crystal; symmetry; case; functional; remark; result
ZrVN2; R-3m; P = 2 GPa; GGA-PBEsol; -; "electronic density of states near the Fermi level (within about 0.2 eV) 0.480 states/eV per atom; avg. Fermi velocity vF 4.552 10⁵ m/s"
TiMoS4; P-6m2; -; rSCAN; doubtful; electronic density of states near the Fermi level (within about 0.2 eV) 0.143 states/eV per atom